{"compound": "ferroelectric orthorhombic hafnium(IV) oxide", "system": "defect pair of N replacing O and C replacing O (N(O)–C(O)), in its lowest form at each charge", "method": "DD-r2SCAN", "remark": "its two charges lie on unlike sites or axes; not checked against measurements", "(3+/+) transition level above the valence band [eV]": 3.27, "pressure coefficient of ε(+3/+1) − EV [meV/GPa]": -6, "pressure dependence of the (+3/+1) level depth below EC, d(EC − ET)/dP [meV/GPa]": 18}